Simulation summary

ωB97M-V//ωB97X-D3(BJ) gives the gas-phase ion-pair formation e⁻ + ZnH(SMe) → ZnH⁺ + SMe⁻ + e⁻ (remark: not checked against measurements) a 0 K thermochemical limit for the reaction of 9.37 eV. B2GP-PLYP-D3(BJ)//ωB97X-D3(BJ) gives e + WH₂F₄ → F + WH₂F₃+ + 2e (dissociative ionization, gas phase) (remark: not checked against measurements) a 0 K thermochemical limit for the reaction of 13.41 eV. CCSD(T)//ωB97X-D3(BJ) gives dissociative electron attachment to gas-phase PH₂ yielding PH⁻ + H (remark: not checked against measurements) a 0 K thermochemical limit for the reaction of 2.27 eV. r2SCAN-D4//ωB97X-D3(BJ) predicts that the gas-phase dissociative electron attachment e⁻ + GeH3(OSiMe3) → GeH2(OSiMe3)⁻ + H (remark: not checked against measurements) has a 0 K thermochemical limit for the reaction of 1.50 eV. PBE0-D3(BJ)//ωB97X-D3(BJ) gives the gas-phase dissociative ionization e⁻ + CCl2I → CClI⁺ + Cl + 2 e⁻ (remark: not checked against measurements) a 0 K thermochemical limit for the reaction of 11.64 eV. B2GP-PLYP-D3(BJ)//ωB97X-D3(BJ) predicts that the gas-phase dissociative electron attachment e⁻ + SeH(SMe) → Se(SMe)⁻ + H (remark: not checked against measurements) has a 0 K thermochemical limit for the reaction of 0.89 eV. ωB97M-V//ωB97X-D3(BJ) predicts that the gas-phase dissociative electron attachment e⁻ + HfCp2(NH2) → HfCp(NH2) + Cp⁻ (remark: not checked against measurements; spin-contaminated) has a 0 K thermochemical limit for the reaction of 2.84 eV. r2SCAN-D4//ωB97X-D3(BJ) predicts that electron-impact cracking of SiCl(NH₂)₂ gas to SiCl(NH₂)⁺ + NH₂ + 2e⁻ (remark: not checked against measurements) has a 0 K thermochemical limit for the reaction of 11.33 eV. r2SCAN-D4//ωB97X-D3(BJ) gives dissociative electron ionisation of an isolated NHBr₂ molecule giving neutral NHBr, Br⁺ and 2 outgoing electrons (remark: not checked against measurements) a 0 K thermochemical limit for the reaction of 13.35 eV. B2GP-PLYP-D3(BJ)//ωB97X-D3(BJ) predicts that e + NbOBr₃ → Br + NbOBr₂+ + 2e (dissociative ionization, gas phase) (remark: not checked against measurements) has a 0 K thermochemical limit for the reaction of 12.28 eV. r2SCAN-D4//ωB97X-D3(BJ) predicts that the gas-phase dissociative ionization e⁻ + NiF(dmap) → Ni(dmap) + F⁺ + 2 e⁻ (dmap: 1-dimethylamino-2-propoxo) (remark: not checked against measurements) has a 0 K thermochemical limit for the reaction of 23.04 eV. r2SCAN-D4//ωB97X-D3(BJ) predicts that the gas-phase dissociative ionization e⁻ + AsCl2(NEtMe) → AsCl2⁺ + NEtMe + 2 e⁻ (remark: not checked against measurements) has a 0 K thermochemical limit for the reaction of 10.98 eV. PBE0-D3(BJ)//ωB97X-D3(BJ) gives the gas-phase ion-pair formation e⁻ + GeH3(NHMe) → GeH3⁻ + NHMe⁺ (rearranged) + e⁻ (remark: not checked against measurements) a 0 K thermochemical limit for the reaction of 7.65 eV. CCSD(T)//ωB97X-D3(BJ) gives dissociative electron attachment to gas-phase Hf(SiH₃)Cl₃ yielding Hf(SiH₃)Cl₂⁻ + Cl (remark: not checked against measurements; a ground state's spin is unsure) a 0 K thermochemical limit for the reaction of 4.07 eV. PBE0-D3(BJ)//ωB97X-D3(BJ) gives the gas-phase dissociative electron attachment e⁻ + HfBr4 → HfBr3⁻ + Br (remark: not checked against measurements) a 0 K thermochemical limit for the reaction of 3.28 eV. B2GP-PLYP-D3(BJ)//ωB97X-D3(BJ) predicts that the gas-phase dissociative electron attachment e⁻ + cyclohexanone → C6H9O⁻ (SMILES O=C1[CH]CCCC1) + H (remark: not checked against measurements) has a 0 K thermochemical limit for the reaction of 2.31 eV. r2SCAN-D4//ωB97X-D3(BJ) predicts that the reaction GeFCl₃(g) + e⁻ → GeCl₃(g) + F⁻(g) (remark: not checked against measurements) has a 0 K thermochemical limit for the reaction of 1.70 eV. ωB97M-V//ωB97X-D3(BJ) predicts that the gas-phase dissociative ionization e⁻ + GeH2FCl → GeH2Cl + F⁺ + 2 e⁻ (remark: not checked against measurements) has a 0 K thermochemical limit for the reaction of 22.78 eV. B2GP-PLYP-D3(BJ)//ωB97X-D3(BJ) gives the gas-phase dissociative ionization e⁻ + SiH3(OtBu) → SiH2(OtBu)⁺ + H + 2 e⁻ (remark: not checked against measurements) a 0 K thermochemical limit for the reaction of 10.40 eV. B2GP-PLYP-D3(BJ)//ωB97X-D3(BJ) gives dissociative electron ionisation of an isolated RuOCl₄ molecule giving neutral RuCl₄, O⁺ and 2 outgoing electrons (remark: not checked against measurements; a ground state's spin is unsure) a 0 K thermochemical limit for the reaction of 17.49 eV. CCSD(T)//ωB97X-D3(BJ) predicts that the gas-phase ion-pair formation e⁻ + MoCpH2 → MoCpH⁺ + H⁻ + e⁻ (remark: not checked against measurements) has a 0 K thermochemical limit for the reaction of 8.43 eV. r2SCAN-D4//ωB97X-D3(BJ) predicts that the gas-phase dissociative electron attachment e⁻ + Zr(MeCp)Me(OMe) → Zr(MeCp)Me + OCH3⁻ (remark: not checked against measurements) has a 0 K thermochemical limit for the reaction of 3.51 eV. B2GP-PLYP-D3(BJ)//ωB97X-D3(BJ) predicts that the gas-phase dissociative ionization e⁻ + SiHEt3 → SiEt3⁺ + H + 2 e⁻ (remark: not checked against measurements) has a 0 K thermochemical limit for the reaction of 9.86 eV. PBE0-D3(BJ)//ωB97X-D3(BJ) predicts that the gas-phase dissociative ionization e⁻ + Ti(C5Me5)(OMe)2 → Ti(C5Me5)(OMe) + OCH3⁺ (rearranged) + 2 e⁻ (remark: not checked against measurements) has a 0 K thermochemical limit for the reaction of 11.69 eV. B2GP-PLYP-D3(BJ)//ωB97X-D3(BJ) predicts that the gas-phase ion-pair formation e⁻ + AlMe(NHMe) → AlMe⁺ + NHMe⁻ + e⁻ (remark: not checked against measurements) has a 0 K thermochemical limit for the reaction of 10.02 eV. r2SCAN-D4//ωB97X-D3(BJ) predicts that the gas-phase dissociative electron attachment e⁻ + GaMe2(OMe) → GaMe(OMe)⁻ + CH3 (remark: not checked against measurements) has a 0 K thermochemical limit for the reaction of 1.57 eV. B2GP-PLYP-D3(BJ)//ωB97X-D3(BJ) gives the gas-phase dissociative ionization e⁻ + SiHEt3 → SiHEt2 + C2H5⁺ + 2 e⁻ (remark: not checked against measurements) a 0 K thermochemical limit for the reaction of 11.71 eV. r2SCAN-D4//ωB97X-D3(BJ) predicts that dissociative electron ionisation of an isolated AlHCl molecule giving neutral AlCl, H⁺ and 2 outgoing electrons (remark: not checked against measurements) has a 0 K thermochemical limit for the reaction of 15.35 eV. r2SCAN-D4//ωB97X-D3(BJ) predicts that dissociative electron ionisation of an isolated SiF₂ molecule giving neutral SiF, F⁺ and 2 outgoing electrons (remark: not checked against measurements) has a 0 K thermochemical limit for the reaction of 24.04 eV. ωB97M-V//ωB97X-D3(BJ) gives dissociative electron attachment to gas-phase SnH₃(SH) yielding SnH₂(SH)⁻ + H (remark: not checked against measurements) a 0 K thermochemical limit for the reaction of 0.81 eV. PBE0-D3(BJ)//ωB97X-D3(BJ) gives the gas-phase dissociative ionization e⁻ + Rh(CO)(PMe3) → Rh(PMe3) + CO⁺ + 2 e⁻ (remark: not checked against measurements) a 0 K thermochemical limit for the reaction of 15.88 eV. PBE0-D3(BJ)//ωB97X-D3(BJ) gives the gas-phase dissociative electron attachment e⁻ + PbO → Pb⁻ + O (remark: not checked against measurements) a 0 K thermochemical limit for the reaction of 3.28 eV.